- tetragonal NiPdAl (P4/nbm, tetragonal), 2 + 2 superlattice: DFT (r2SCAN) volume 13.5 Å³/atom
- trigonal MoWAl10 (P321, trigonal), 2 + 2 superlattice: PET-OMat-S (machine-learned potential) shear modulus (Hill average) 100.9 GPa, Young's modulus (Hill average) 244.9 GPa, Poisson's ratio (Hill average) 0.214, longitudinal speed of sound in a polycrystal 7.487 km/s, transverse speed of sound in a polycrystal 4.517 km/s, elastic Debye temperature 597.9 K